First-principles data

| Crystal | Space group | Case | Method | Remark | Result |
|---|---|---|---|---|---|
| Mg2AlBiO6 | R3, No. 146 | - | r²SCAN | - | unit-cell parameter a 5.160 angstrom; c 13.78 angstrom |
| Ti2W5C3N4 | P3m1 | O substituting for N (site 3 of 4), 25% O | HSE06 | - | density of electronic states g(E) within roughly 0.4 eV on either side of the Fermi level 0.245 states/eV per atom |
| RbCl2F | P4/mmm, No. 123 | (110) surface, 11.2 Å film | EV93 | - | EA 3.07 eV |
| WRh5 | P-62m, No. 189 | (10-10) surface, 8.1 Å film | r2SCAN+D3(BJ)-ATM+SOC | doubtful: it includes the strain energy of another functional's geometry | surface energy 3.07 J m-2 |
| InCuHfSe3 | Cmcm, No. 63 | point defect In_Cu^×, 36-atom cell, from the pure elements | PBEsol | doubtful | formation enthalpy 1.82 eV |
| ordered Ga2Si0.25Ge0.75O | C2, No. 5 | - | r²SCAN | - | density of electronic states g(E) within roughly 0.4 eV on either side of the Fermi level 0.097 states/eV per atom; enthalpy of mixing ΔH_mix from the I-42d end members Ga2SiO and Ga2GeO 0.265 meV per atom |
| Ba5Sr2 | - | (11-20) surface slab, about 10 Å thick ({110} on the underlying cubic axes), with La for the outermost Ba | PBEsol | - | theoretical band gap Eg 0.00 eV |
| Be2La2O5 | C2/c, No. 15 | - | r²SCAN | - | unit-cell parameter a 7.534 angstrom; unit-cell parameter b 7.350 angstrom; c 7.432 angstrom |
| FeCo5Zn2 | I4/mmm, No. 139 | (100) surface, 5.9 Å film | PBEsol | - | average distance from each atom to its closest neighbor 2.369 angstrom; geometric slab thickness excluding atomic radii 4.314 angstrom; separation of the closest pair of atoms 2.321 angstrom |
| Ag6InSb | P-6m2 | Mg substituting for Ag (site 1 of 2), 1 in 18 | SOGGA | - | density of electronic states g(E) within roughly 0.4 eV on either side of the Fermi level 0.293 states/eV per atom |
| PbSnSSe | R-3m | - | HSE06 | - | theoretical largest energy gap near the Fermi level 0.233 eV; theoretical E_LUMO − E_HOMO 0.233 eV |
| BaLaAuTe3 | Cmcm, No. 63 | point defect Co_Au, 1 in 6 | r2SCAN+rVV10 | doubtful: it includes the strain energy of another functional's geometry | ΔE_sub 0.59 eV |
| ordered CaAgTeI0.25Cl0.75 | Cm, No. 8 | - | HSE06+D3(BJ) | - | theoretical band gap Eg 2.55 eV |
| Mg3Y3Cu2Ga | P-62m, No. 189 | (10-10) surface, 12.9 Å film | PBEsol | - | surface energy 1.28 J m-2 |
| NbGe2 | P6422 | - | PBEsol | - | C33 406.1 GPa; C44 110.4 GPa; polycrystalline Poisson's ratio ν (Hill average) 0.203; polycrystalline longitudinal elastic wave velocity vl 6.168 km/s; polycrystalline shear wave velocity 3.765 km/s; elastic Debye temperature θD 492.6 K |
| Ni5Al2In | Cmmm, No. 65 | - | MACE-MPA-0 (machine-learned potential) | - | atomic volume 12.6 Å^3/atom |
| Hf2TiS5Se | Cm, No. 8 | two-dimensional structure, 1 layer | HSE06+D3 | - | valence band maximum below the vacuum level 6.52 eV |
| KGdTe2 | R-3m, No. 166 | point defect H_i^×, 28-atom cell | TASK | - | largest atomic spin magnetic moment 6.870 μ_B |
| CaMgAsO4F | C2/c | Ge substituting for As, 1 in 4 | HSE03 | - | theoretical largest energy gap near the Fermi level 3.817 eV; theoretical E_LUMO − E_HOMO 2.112 eV; net spin magnetisation per cell 1 μ_B; largest atomic spin magnetic moment 0.450 μ_B |
| TaN | P-62m | - | LDA | - | density of electronic states g(E) within roughly 0.4 eV on either side of the Fermi level 0.120 states/eV per atom |
| MoAl5 | P6_322, No. 182 | point defect W_Al (site 3 of 3), 1 in 30 | r²SCAN | - | density of electronic states g(E) within roughly 0.4 eV on either side of the Fermi level 0.280 states/eV per atom |
| BaCa4Zn | P4/mmm, No. 123 | - | PET-OMAD-S (machine-learned potential) | - | minimum optical phonon frequency ω_min at the Γ point (imaginary modes negative) 36.44 cm^-1 |
| Sc2Ga3AlN6 | C2/m, No. 12 | (100) surface, 4.5 Å film | HSE06 | - | EA 2.60 eV |
| HfTiAsP | P-6m2 | Zr substituting for Hf, 1 in 8 | r²SCAN | - | unit-cell parameter a 3.642 angstrom; c 12.20 angstrom; ⟨d⟩ from the doped site to its 6 NNs 2.662 angstrom; relative variation of the volume per atom 0.281 % |
| Ba2ScBiO6 | R-3, No. 148 | point defect Li_i^×, 30-atom cell | optB88-vdW | doubtful: the moment doesn't fit the electron count, so bands are partly filled on this k-mesh | net spin magnetisation per cell 0.637 μ_B; largest atomic spin magnetic moment 0.115 μ_B |
| Al7P2As3Sb2 | R3m | neutral P vacancy (site 2 of 2), 56-atom cell | optB86b-vdW | doubtful | net spin magnetisation per cell 0.334 μ_B; largest atomic spin magnetic moment 0.020 μ_B |
| SrNiF6 | R-3m, No. 166 | (11-20) surface, 3.6 Å film | r2SCAN+rVV10 | - | EA 6.92 eV |
| Fe2GeO5 | Cmcm, No. 63 | (001) surface, 4.7 Å film | r²SCAN | - | average distance from each atom to its closest neighbor 1.827 angstrom; geometric slab thickness excluding atomic radii 2.738 angstrom; separation of the closest pair of atoms 1.759 angstrom |
| ordered Fe2CoSn0.5Si0.5 | P-4m2, No. 115 | - | HSE06 | doubtful | atomic volume 12.7 Å^3/atom |
| Cr2NbMoN4 | P3m1 | (11-20) surface, 4.2 Å film | HSE06 | - | density of electronic states g(E) within roughly 0.2 eV on either side of the Fermi level 0.417 states/eV per atom |
| awaruite (Ni3Fe) | - | point defect Ti_Ni, 1 in 24 | PBEsol | doubtful | unit-cell parameter a 3.503 angstrom; ⟨d⟩ from the doped site to its 12 NNs 2.514 angstrom; relative variation of the volume per atom 1.209 % |
| Rb2CaZnF6 | Fm-3m, No. 225 | point defect Br_F, 1 in 24 | DD-RSH-CAM | - | theoretical largest energy gap near the Fermi level 10.02 eV; theoretical E_LUMO − E_HOMO 10.02 eV |